Simulation summary

r²SCAN + SOC + Boltzmann transport with a constant mean free path run on La7Ir3 [P6_3mc, No. 186], r2SCAN structure (remark: the same calculation in r2SCAN missed its lab check) finished: apparent carrier concentration from the magnitude of the mean Hall coefficient at 295 K = 3.11 ×10²² cm⁻³, μ_Hall/ℓ (T = 295 K, MFP ℓ in nm) = 0.598 cm² V⁻¹ s⁻¹
r²SCAN + SOC + Boltzmann transport with a constant mean free path run on Li3Pd [Fm-3m], r2SCAN structure (remark: the same calculation in r2SCAN missed its lab check) finished: apparent carrier concentration from the magnitude of the mean Hall coefficient at 295 K = 2.28 ×10²² cm⁻³, μ_Hall/ℓ (T = 295 K, MFP ℓ in nm) = 2.07 cm² V⁻¹ s⁻¹
r²SCAN + SOC + Boltzmann transport with a constant mean free path run on ditantalum nitride (Ta2N) [P-3m1, No. 164], r2SCAN structure (remark: the same calculation in r2SCAN missed its lab check) finished: apparent carrier concentration from the magnitude of the mean Hall coefficient at 295 K = 11.0 ×10²² cm⁻³, μ_Hall/ℓ (T = 295 K, MFP ℓ in nm) = 0.542 cm² V⁻¹ s⁻¹
LAK + Boltzmann transport with a constant mean free path run on Li4RhH5 [I4/mmm, No. 139], r2SCAN structure (remark: the same calculation in r2SCAN missed its lab check) finished: apparent carrier concentration from the magnitude of the mean Hall coefficient at 295 K = 2.99 ×10²² cm⁻³, μ_Hall/ℓ (T = 295 K, MFP ℓ in nm) = 1.15 cm² V⁻¹ s⁻¹
r²SCAN + SOC + Boltzmann transport with a constant mean free path run on LaRhSi3 [I4mm], r2SCAN structure (remark: the same calculation in r2SCAN missed its lab check) finished: apparent carrier concentration from the magnitude of the mean Hall coefficient at 295 K = 5.77 ×10²² cm⁻³, μ_Hall/ℓ (T = 295 K, MFP ℓ in nm) = 0.627 cm² V⁻¹ s⁻¹
LAK + Boltzmann transport with a constant mean free path run on LaMgRh [Pnma, No. 62], r2SCAN structure, axes b < a < c (remark: the same calculation in r2SCAN missed its lab check; so anisotropic that a polycrystal's value can lie far from the mean) finished: apparent carrier concentration from the magnitude of the mean Hall coefficient at 295 K = 1.79 ×10²² cm⁻³, μ_Hall/ℓ (T = 295 K, MFP ℓ in nm) = 1.30 cm² V⁻¹ s⁻¹
PBEsol + Boltzmann transport with a constant mean free path run on LiAuSn [P6_3/mmc, No. 194], r2SCAN structure (remark: the same calculation in r2SCAN missed its lab check) finished: apparent carrier concentration from the magnitude of the mean Hall coefficient at 295 K = 3.60 ×10²² cm⁻³, μ_Hall/ℓ (T = 295 K, MFP ℓ in nm) = 1.30 cm² V⁻¹ s⁻¹
PBEsol + Boltzmann transport with a constant mean free path run on LuRu [Pm-3m, No. 221], r2SCAN structure (remark: the same calculation in r2SCAN missed its lab check) finished: apparent carrier concentration from the magnitude of the mean Hall coefficient at 295 K = 5.45 ×10²² cm⁻³, μ_Hall/ℓ (T = 295 K, MFP ℓ in nm) = 1.74 cm² V⁻¹ s⁻¹
PBEsol + Boltzmann transport with a constant mean free path run on Zr5Ir3 [P63/mcm], r2SCAN structure (remark: the same calculation in r2SCAN missed its lab check; so anisotropic that a polycrystal's value can lie far from the mean) finished: apparent carrier concentration from the magnitude of the mean Hall coefficient at 295 K = 2.34 ×10²² cm⁻³, μ_Hall/ℓ (T = 295 K, MFP ℓ in nm) = 1.45 cm² V⁻¹ s⁻¹
r²SCAN + SOC + Boltzmann transport with a constant mean free path run on CaPd2As2 [I4/mmm, No. 139], r2SCAN structure (remark: the same calculation in r2SCAN missed its lab check) finished: apparent carrier concentration from the magnitude of the mean Hall coefficient at 295 K = 15.1 ×10²² cm⁻³, μ_Hall/ℓ (T = 295 K, MFP ℓ in nm) = 0.288 cm² V⁻¹ s⁻¹
r²SCAN + Boltzmann transport with a constant mean free path run on LaIr2 [Fd-3m], r2SCAN structure (remark: this method missed its lab check; the bands' parts of the mean Hall coefficient nearly cancel, so unequal scattering could change even its sign) finished: apparent carrier concentration from the magnitude of the mean Hall coefficient at 295 K = 2.02 ×10²² cm⁻³, μ_Hall/ℓ (T = 295 K, MFP ℓ in nm) = 0.994 cm² V⁻¹ s⁻¹
LAK + Boltzmann transport with a constant mean free path run on CaMgPb [Pnma], r2SCAN structure, axes b < a < c (remark: the same calculation in r2SCAN missed its lab check; its Fermi surface is small, so slight doping could change this greatly) finished: apparent carrier concentration from the magnitude of the mean Hall coefficient at 295 K = 1.85 ×10²² cm⁻³, μ_Hall/ℓ (T = 295 K, MFP ℓ in nm) = 0.206 cm² V⁻¹ s⁻¹